DFT results

With GGA-PBE, we obtain for HfMoNi2Si8 [P2/m] (remark: doubtful: it includes the strain energy of another functional's geometry) an enthalpy of mixing ΔH_mix from the R-3m end members HfNiSi4 and MoNiSi4 of 16.93 meV/atom.